First-principles data

optB86b-vdW on r2SCAN geometries predicts that Mo_i in titanium(III) nitride (Fm-3m) (remark: not checked against measurements) has a solution energy (against bulk Mo) of 10.38 eV.
r2SCAN+rVV10 predicts that one HCl molecule in OSG network (SiCOH) of composition Si30C10O55H30 with a third as many CH3 groups as silicon atoms (at one cell's lowest site, centred 2.93 Å from the nearest atom of the undisturbed glass, closest contact H to O 1.93 Å) (remark: not checked against measurements; the glass is a bond-switching model) has a solution energy (from the free gas, negative if bound) of -0.46 eV and a zero-point correction to the solution energy of 0.05 eV.